Simulation summary

the potassium nickel sulfide K2NiS2 (No. 71) was studied in r²SCAN, where its net magnetic moment equals 0.0 μB/atom. the (21-30) Ge3Te2O12 surface (No. 174) was studied in r²SCAN (remark: may be polar), where its surface energy equals 0.7 J/m2.